DFT results

## cubic VCrFe6 in Pm-3, cubic
r²SCAN results
N_3d(E_F) of V in states/(eV·V atom): 0.86
N_3d(E_F) of Cr in states/(eV·Cr atom): 0.94
N_3d(E_F) of Fe in states/(eV·Fe atom): 0.30